Simulation summary

With SevenNet-l3i5 (machine-learned potential), we obtain for VCsBr3 (No. 194) (biaxially strained by +1.5% in the (10-10) plane) (remark: not the ground state) an E_strained − E_unstrained of 1.110 meV/atom and an average in-plane stress (tensile positive) of 0.338 GPa.

Calculations on CdCa3F8 (No. 65) (-3% uniaxial deformation along [001], cell otherwise fixed) with SevenNet-l3i5 (machine-learned potential) yield an E_strained − E_unstrained of 5.141 meV/atom and a uniaxial stress (tension positive) of -4.033 GPa.

With PBE, we obtain for SnGeSi2O8 (No. 6) (biaxially strained by -1% in the (010) plane) an E_strained − E_unstrained of 2.551 meV/atom and an average in-plane stress (tensile positive) of -4.091 GPa.

Calculations on ordered Sc0.5In0.5N (No. 12) (strained +1.5% in shear between [001] and [010]) with SevenNet-0 (machine-learned potential) yield an E_strained − E_unstrained of 0.754 meV/atom and a τ of 1.314 GPa.

With PET-OMAD-S (machine-learned potential), we obtain for Ti2TaHf3N6 (No. 12) (biaxially strained by -3% in the (001) plane) an E_strained − E_unstrained of 34.37 meV/atom and an average in-plane stress (tensile positive) of -17.89 GPa.

Calculations on CuInSe2 (P-4m2) (+2% biaxial strain in the (001) plane, other dimensions held) with rSCAN yield an E_strained − E_unstrained of 7.021 meV/atom and an average in-plane stress (tensile positive) of 2.449 GPa.

With PET-OMAD-S (machine-learned potential), we obtain for α-molybdenum disilicide (+1.6% uniaxial deformation along [110], cell otherwise fixed) an E_strained − E_unstrained of 4.167 meV/atom and a uniaxial stress (tension positive) of 6.195 GPa.

With GFN1-xTB (tight binding), we obtain for VTiC2 (No. 166) (biaxially strained by -1% in the (11-20) plane) an E_strained − E_unstrained of 2.412 meV/atom and an average in-plane stress (tensile positive) of -4.388 GPa.

Calculations on Ga5As2Sb3 (R3m) (+1.5% uniaxial strain along [0001]) with PET-OMAD-S (machine-learned potential) yield an E_strained − E_unstrained of 1.756 meV/atom and a uniaxial stress (tension positive) of 1.412 GPa.

With PBE, we obtain for Ni3CoSi8 (No. 221) (strained +6.75% in shear between [001] and [110]) an E_strained − E_unstrained of 18.49 meV/atom and a τ of 6.726 GPa.

Calculations on InGaN2 (P3m1) (+0.75% biaxial strain in the (0001) plane) with LDA yield an E_strained − E_unstrained of 1.321 meV/atom and an average in-plane stress (tensile positive) of 2.327 GPa.

With GFN1-xTB (tight binding), we obtain for AlGa5As6 (No. 156) (biaxially strained by -1.2% in the (0001) plane) an E_strained − E_unstrained of 1.917 meV/atom and an average in-plane stress (tensile positive) of -1.247 GPa.

With r2SCAN, we obtain for CaBe2As2 (P-3m1) (+2% uniaxial strain along [0001], other dimensions held) an E_strained − E_unstrained of 3.257 meV/atom and a uniaxial stress (tension positive) of 2.965 GPa.

Calculations on an isolated sheet of Mo3WSSe7 (-1% equibiaxial in-plane strain) with SevenNet-0 (machine-learned potential) yield an E_strained − E_unstrained of 2.709 meV/atom and an average in-plane stress (tensile positive) of -1.406 N/m.

With PBE, we obtain for ordered Sn0.5Ge0.5Te (No. 12) (biaxially strained by +1.5% in the (100) plane) an E_strained − E_unstrained of 2.511 meV/atom and an average in-plane stress (tensile positive) of 0.856 GPa.

Calculations on Mo2W3Nb (No. 38) (uniaxial strain ε = +2.25% along [010]) with r2SCAN yield an E_strained − E_unstrained of 8.295 meV/atom and a uniaxial stress (tension positive) of 7.284 GPa.

Calculations on Al4P2AsSb (No. 25) (+3% uniaxial deformation along [001], cell otherwise fixed) with GFN1-xTB (tight binding) yield an E_strained − E_unstrained of 5.883 meV/atom and a uniaxial stress (tension positive) of 2.792 GPa.

Calculations on thortveitite-type magnesium pyroarsenate (biaxially strained by +2% in the (001) plane) with SevenNet-0 (machine-learned potential) yield an E_strained − E_unstrained of 3.989 meV/atom and an average in-plane stress (tensile positive) of 2.547 GPa.

Calculations on Mg3SeTe2 (Imm2) (+3% uniaxial strain along [100], other dimensions held) with PBEsol yield an E_strained − E_unstrained of 5.050 meV/atom and a uniaxial stress (tension positive) of 1.752 GPa.

With LDA, we obtain for tetragonal strontium titanate (uniaxial strain ε = +2% along [001]) an E_strained − E_unstrained of 4.030 meV/atom and a uniaxial stress (tension positive) of 5.479 GPa.

With rev-vdW-DF2, we obtain for orthorhombic germanium monosulfide (biaxially strained by +2% in the (100) plane) an E_strained − E_unstrained of 4.792 meV/atom and an average in-plane stress (tensile positive) of 1.775 GPa.

With PBE, we obtain for alpha-quartz silica (No. 154) (biaxially strained by -1% in the (0001) plane) an E_strained − E_unstrained of 0.707 meV/atom and an average in-plane stress (tensile positive) of -0.880 GPa.

With MACE-MPA-0 (machine-learned potential), we obtain for GaPdCo6N2 (No. 123) (strained +4.5% in shear between [110] and [001]) an E_strained − E_unstrained of 4.111 meV/atom and a τ of 2.841 GPa.

Calculations on Sr2AsH (No. 123) ((001) plane strained biaxially by -3%, remaining dimensions unchanged) with PET-OMAD-S (machine-learned potential) yield an E_strained − E_unstrained of 16.25 meV/atom and an average in-plane stress (tensile positive) of -3.588 GPa.